Simulation summary

formula; symmetry; system; functional; remark; result
Hf; P63/mmc; V on Hf's site at the I2 stacking fault on (0001); r2SCAN; this method missed its lab check; Δγ per 1% of sites (dilute random solution estimate) -7.2 mJ/m²
*Si₂H₆ → *SiH₃SiH₂ + *H on Mo(321) predosed with chlorine to 7.2 atoms nm⁻²; -; surface cell area 1.11 nm²; rev-vdW-DF2; "this method missed its lab check on clean surfaces' barriers; the layer rearranges into a higher form than its reference, and a lower one may exist"; ETS − E(gas-phase reactant) -0.85 eV
rhombohedral Bi2Se3; R-3m; interstitial N, with the pure elements as reservoirs; r2SCAN+rVV10 with HSE06 band edges; "a lower state may be missing; not checked against measurements"; "formation energy with the Fermi level at midgap 2.87 eV; stable charge state q at midgap EF -1 e"
amorphous In-Zn-O with In:Zn = 1:2; -; "Zn atom (with a share of the trapped electrons; neighbours O at 1.91 and 1.98 Å; nearest metal Zn at 2.46 Å; 1.92 Å from the defect) at an O vacancy holding one H (charge -1; as H on metal; the missing O was bonded to 5 Zn; nearest metals Zn at 1.8 Å, Zn at 1.9 Å, Zn at 2.1 Å, Zn at 2.2 Å and Zn at 2.3 Å)"; r2SCAN; "such values missed their lab check; a learned potential made the glass; it may ionize in a larger cell; metals trap two of the electrons, and in HSE06 such forms are almost never as stable as charge +1"; "C_Q(⁶⁷Zn) 41.3 MHz; quadrupolar asymmetry parameter ηQ 0.51"
Si₃H₈* → SiH₃SiH₂SiH₂* + H* step on Ni/Si-terminated NiSi(111) carrying 1.9 preadsorbed N,N'-dimethylacetamidinate (Me-amd) ligands per nm²; -; 1.54 nm² cell, Me-amd: N,N'-dimethylacetamidinate; harmonic transition-state theory on optB88-vdW//rev-vdW-DF2; "the same calculation in rev-vdW-DF2 missed its lab check on clean surfaces' barriers; the layer rearranges into a higher form than its reference, and a lower one may exist; an adsorbed state may be short-lived; it may split as it lands; the search may have missed a lower arrangement of the layer; the saddle is mainly another motion than the bond's breaking; may be too fast, as any rise to the separated fragments isn't counted; a reactant or product has no intact minimum"; "log10(k1/s⁻¹), forward step, T = 200 °C 8.0; log10(k1/s⁻¹), forward step, T = 300 °C 8.6; log10(k1/s⁻¹), forward step, T = 400 °C 9.1"
a single Pb adatom on Si(111), with one H on each top Si atom; -; -; r2SCAN+rVV10; it has partly or wholly broken a bond of the surface; "closest H separation at the energetically most favourable adsorption site 1.85 Å; adsorption height at the most stable site, measured from the clean surface's topmost atom 1.16 Å; Bader charge at the lowest-energy site 0.60 e; absolute value of the Hirshfeld-projected spin moment on the adatom, most stable site 0.00 μB"
gaseous TaCl4(NMe2); -; name: tetrachloro(dimethylamido)tantalum; binary-encounter-Bethe (BEB) theory on G0W0 levels//ωB97X-D3(BJ); not checked against measurements; "total ionization cross section at an incident electron energy of 100 eV 25.5 Å²; total ionization cross section at an incident electron energy of 200 eV 19.8 Å²; total ionization cross section at an incident electron energy of 500 eV 11.5 Å²; total ionization cross section at an incident electron energy of 1000 eV 6.89 Å²"
amorphous phase of In-Ga-Zn-O with 3:2:1 cation stoichiometry; -; Zn atom (bonded to 5 O at 1.97 to 2.16 Å), defect-free, melt-quenched sample 4; HSE06 on r2SCAN geometries; "such values missed their lab check; a learned potential made the glass"; C_Q(⁶⁷Zn) 8.6 MHz
one Sc atom filling a single Al vacancy in the top atomic layer of the Al-terminated (110) facet of Al₃Ti; -; -; rev-vdW-DF2; this method missed its lab check on pure metals; "substitution energy E_sub (Sc on the Al site, elemental solid reference states) 0.41 eV; seg. energy (ref. like site at depth 5.4 Å, negative favors this site) -0.58 eV"
clean GaN(101̄0) surface; -; ordered monolayer of the sulfonic acid C12H26O3S (R-SO3H → RSO3* + H*, R = dodecyl, H* on a surface anion), grafting density 4.06 molecules/nm², 2 per simulation cell; BEEF-vdW on rev-vdW-DF2 geometries; not checked against measurements; grafting energy per molecule from the vapour onto the ungrafted surface (favourable when negative) -3.86 eV
4H-silicon carbide; P6₃mc; Mg_Si-P_C associate, 4H polytype, charge 0, Cs but nearly C3v symmetry, local vibrational mode: the 2nd highest of 4, in a phonon gap; PBEsol at r2SCAN's lattice; its lab check passed, but had no case like this; ω_harm 694 cm⁻¹
HfS₂(P-3m1):N_S 5.56%, 1.7×10²¹ cm⁻³; -; ordered uncharged dopants in a bulk layered crystal, r2SCAN+rVV10-optimized lattice of the undoped material, spin-orbit effects ignored; r2SCAN on r2SCAN+rVV10 geometries; the same calculation in HSE06 missed its lab check; "m*_opt along c (rigid-band model of the undoped host at the same hole density) 0.633 m_0; rigid-band in-plane (⊥ c) optical effective mass of the undoped host at the same hole density 1.09 m_0"
cubic ruthenium aluminide; Pm3̄m; Y_Al, chemical-potential range limited by precipitation of the pure elements or by vacancies forming spontaneously, without other compounds as competing phases; RPBE on r2SCAN geometries; not checked against measurements; "Y impurity formation energy in the Ru-rich limit, referenced to bulk Y 0.58 eV; Y impurity formation energy in the Al-rich limit, referenced to bulk Y 1.85 eV"
RhCl₃* → RhCl₂* + Cl* on Al/Rh-terminated RhAl(110) with 7.9 preadsorbed CH₃ per nm²; -; surface cell area 1.01 nm²; harmonic transition-state theory on optB88-vdW//rev-vdW-DF2; "the same calculation in rev-vdW-DF2 missed its lab check on clean surfaces' barriers; an adsorbed state may be short-lived; may be too fast, as any rise to the separated fragments isn't counted"; "log10(k1/s⁻¹), forward step, T = 200 °C 8.7; log10(k1/s⁻¹), forward step, T = 300 °C 9.4; log10(k1/s⁻¹), forward step, T = 400 °C 9.9"
Cl interstitial in amorphous In-Ga-Zn-O (In:Ga:Zn = 5:1:3); -; per-site values, averaged; HSE06 + transition-state theory with r2SCAN prefactors; "a learned potential made the glass; not checked against measurements; a lower hop is often missed; one hop doesn't show how mobile it is"; "log10 of the lowest-barrier Cl jump rate, s⁻¹, charge state -1, T = 100 °C -8.1; log10 of the lowest-barrier Cl jump rate, s⁻¹, charge state -1, T = 250 °C -1.9; log10 of the lowest-barrier Cl jump rate, s⁻¹, charge state -1, T = 400 °C 1.6"
reactant complex of the gas-phase abstraction Ru(dmbd)(CO)3 + O → Ru(CH3C(CH2)C(CH2)CH2)(CO)3 + OH; -; "triplet; dmbd: 2,3-dimethylbutadiene"; ωB97X-D3(BJ); -; "d(C–H) for the bond broken by the reaction 1.10 Å; Mayer bond order of the C–H bond broken in the reaction 0.94; r_O–H (bond formed during the reaction) 2.13 Å; MBO(O–H) for the bond formed during the reaction 0.02"
H_i in a-In-Sn-O (In:Sn = 9:1); -; charge state -1, H forms a hydroxyl on an O with three In neighbours (2.24, 2.27, 2.37 Å), nearest other O 1.9 Å from H; r2SCAN; "a learned potential made the glass; this method's wavenumbers just missed their lab check"; "harmonic O-H stretching frequency 3312 cm⁻¹; O-H bond length 0.988 Å; Bader atomic charge of H 0.61 e"
the aqueous cleavage of the Si-N bond of Si(CH3)2(NH2)-NHSiH3 (a cluster model of SiCN) by two HF; -; 3 further explicit waters, etchant at 1 mol/L, its parts already together, associative path; r2SCAN-D4/SMD//B3LYP-D4; this method missed its lab check; "ΔG of the reactant complex vs. separated reactants (25 °C) -25.4 kJ/mol; Gibbs free energy of the first transition state (Si-F bond formation and H transfer) relative to the separated reactants at 25 °C 11.5 kJ/mol; Gibbs energy change from the separated reactants to the first intermediate (adduct) at 25 °C -32.4 kJ/mol; Gibbs free energy of TS2 (2 H transfers) relative to the separated reactants at 25 °C -19.9 kJ/mol; ΔG(separated reactants → adduct Int2) at 25 °C -40.6 kJ/mol; ΔG(TS3, Si–N cleavage) vs. separated reactants at 25 °C -12.8 kJ/mol"
the gas-phase ligand exchange Sc(Me-amd)3 + BH3 → ScH(Me-amd)2 + BH2N(C(CH3)(NCH3))(CH3); -; Me-amd: N,N'-dimethylacetamidinate; transition-state theory with Eckart tunneling on ωB97M-V//ωB97X-D3(BJ); "not checked against measurements; a lower saddle may exist; overstated, as the saddle lies below the reactants; the pair may be trapped as a complex"; "base-10 logarithm of the limiting high-pressure rate constant k∞ in cm³ molecule⁻¹ s⁻¹ at 100 °C -14.3; base-10 logarithm of the limiting high-pressure rate constant k∞ in cm³ molecule⁻¹ s⁻¹ at 200 °C -14.0; base-10 logarithm of the limiting high-pressure rate constant k∞ in cm³ molecule⁻¹ s⁻¹ at 300 °C -13.9; base-10 logarithm of the limiting high-pressure rate constant k∞ in cm³ molecule⁻¹ s⁻¹ at 400 °C -13.8"
amorphous phase of Si₄O₅N₂; -; reaction Si-N + HCl → Si-Cl + H-N of one molecule with one Si-N bond, for one typical Si–N bond of length 1.73 Å, Si bound to 2 O and 2 N, departing N bound to 3 Si, Si–N–Si angles of 107° and 129° to this bond; r2SCAN+rVV10; "this method missed its lab check on reaction energies; a learned potential made the glass; the attacked bond doesn't fully break"; "ΔGr (T = 25 °C, pi = 1 bar for every gas) 1.74 eV; ΔGr (T = 400 °C, pi = 1 bar for every gas) 2.34 eV; ΔGr (T = 900 °C, pi = 1 bar for every gas) 3.13 eV"
pristine Al(111); -; ordered monolayer of the phosphonic acid C10H6F17O3P (R-PO(OH)2 → RPO3H* + ½ H2, R = 1H,1H,2H,2H-perfluorodecyl), grafting density 2.9 molecules/nm², 1 per simulation cell; rev-vdW-DF2; -; "number of tail bonds in the gauche conformation 0 per cell; number of adsorbate–surface bonds averaged over the molecules 2 per molecule; mean O_ads–Al_surf bond length 1.94 Å"
Ga₂O₃(010) (β phase) with a fluorinated surface of 2.9 terminal and 8.7 bridging F per square nanometre; -; etch step *GaF3 + *O + HF(g) + H2O(g) → *GaF3-F + *O-H + H2O(g) (HF splitting its H-F bond over GaF3 and O, with H2O as the proton's relay), 1.37 nm² surface cell; r2SCAN+rVV10; the surface is metastable, as it has a lower form; "ΔZPE for co-adsorption of both molecules prior to reaction 0.18 eV; ΔZPE of reaction (isolated reactants to isolated products) 0.13 eV"
an O vacancy with added N near the interface of amorphous Al2O3 on bixbyite In2O3(001); -; 7.3 Å into the bixbyite In2O3 from interface 1; HSE06; "one site in one model; a metastable level; the defect moves or rebonds away from this site; includes a wider rearrangement of the stack; an unsure charge correction; this method missed its lab check"; thermodynamic charge transition level ε(+4/+3) above the valence-band maximum of bixbyite In₂O₃ 1.83 eV
gaseous MnCp(CO)(NCMe); -; name: (acetonitrile)(carbonyl)(cyclopentadienyl)manganese; binary-encounter-Bethe (BEB) theory on Hartree-Fock orbitals with an ωB97M-V threshold; "not checked against measurements; a ground state's spin is unsure"; "Maxwellian EII rate coefficient at kT_e = 2 eV 1.5e-15 m³/s; Maxwellian EII rate coefficient at kT_e = 3 eV 7.4e-15 m³/s; Maxwellian EII rate coefficient at kT_e = 5 eV 3.5e-14 m³/s; Maxwellian EII rate coefficient at kT_e = 10 eV 1.6e-13 m³/s"